Computed values

Crystal & Symmetry & System & Functional & Remark & Result \\
\hline
pristine TiN(100) against an amorphous SiO2 surface carrying 4.1 OH groups per nm² & - & initial uptake of MoCl5 after the inhibitor acetylacetone (enol) (100 Pa; a layer with a one-molecule gap in each cell wherever it stays), precursor partial pressure 10 Pa & transition-state theory on optB88-vdW//r2SCAN+rVV10 (no better than guessing on published processes) & r2SCAN+rVV10 missed its lab check on sticking probabilities; first steps on ideal surfaces, not a film's selectivity; one patch of a glass that a learned potential made; the slab has a lower form; this approach missed its lab check on selectivity; uptake on SiO2 may be too low; uptake on TiN(100) may be too high & log10 of the uptake rate on TiN(100) over that on SiO2 at 250 °C 0.0; log10 of the uptake rate on TiN(100) over that on SiO2 at 400 °C 0.4; log10 of the uptake rate on TiN(100) over that on SiO2 at 550 °C 1.0 \\
Al(CH3)2Cl_ads on rhodium (111) & - & - & detailed balance with unit sticking on rev-vdW-DF2 & this method missed its lab check on binding energies; some starts fell apart, so it may be short-lived & log10(k_d/s⁻¹) for desorption at 200 °C -2.5; log10(k_d/s⁻¹) for desorption at 300 °C 1.1; log10(k_d/s⁻¹) for desorption at 400 °C 3.5 \\
C54-TiSi2 & - & He_i diffusion, path: the lowest for long-range travel & r2SCAN & a rival form or path lies close; not checked against measurements & lowest principal value of the migration dipole tensor, P_saddle − ⟨P_ground⟩ with the ground state averaged over its orientations (positive when it dilates the lattice) -2.9 eV; middle principal value of the elastic dipole difference between the transition state and the orientational average of the ground state, positive for expansion 1.4 eV; largest principal value of the saddle-point elastic dipole tensor relative to the orientationally averaged ground-state dipole tensor (positive for lattice expansion) 5.3 eV \\
K2SnBi & Pbcm & r2SCAN structure, axes c < a < b & r2SCAN with spin–orbit coupling + Boltzmann transport with a constant relaxation time & the same calculation in r2SCAN missed its lab check on Hall coefficients for a constant mean free path; without dispersion, so weakly bound layers or chains may lie too far apart; a component's sign depends on the scattering that is assumed; so anisotropic that a polycrystal's value can lie far from the mean & 295 K ordinary Hall coeff. (low field, B along a, − for electrons, + for holes) 10.1 ×10⁻¹⁰ m³/C; ordinary Hall coefficient R_0 at 295 K in a weak field parallel to b (negative for electron-like carriers) 91.4 ×10⁻¹⁰ m³/C; R_H (ordinary, B → 0, B ∥ c, T = 295 K, negative if electron-like) -333 ×10⁻¹⁰ m³/C; orientation-averaged normal Hall coefficient at 295 K (low field, negative for n-type conduction) -77.0 ×10⁻¹⁰ m³/C \\